When a substitutional magnesium impurity at the hafnium site adjacent to a substitutional magnesium impurity at the hafnium site in orthorhombic HfO$_{2}$ (hafnium(IV) oxide) (Pca2$_{1}$, orthorhombic) (charge -1, spin 1/2, about C1 symmetry, nucleus: O with 3 Hf at 2.12 to 2.21 Å and 1 Mg at 2.16 Å, 2.99 Å from the atom with the most spin) is calculated with r²SCAN on HSE06 geometries (remark: this charge is never the stable one; the electron may be partly the host's own), the ¹⁷O C$_{Q}$ is 1.26 MHz and the spin density integrated over the atom's Voronoi cell is 0.031 electrons.
We ran PBEsol on HSE06 geometries on a substitutional osmium impurity at the aluminum site in alpha-aluminum(III) oxide (R$\bar{3}$c, rhombohedral) (charge +2, spin 3/2, about C3 symmetry, nucleus: O with 3 Al at 1.92 to 2.11 Å and 1 Os at 1.96 Å, 1.96 Å from the atom with the most spin, mean of 3 alike) (remark: the sign means little, as η is near 1) and found that its ¹⁷O C$_{Q}$ is -3.02 MHz.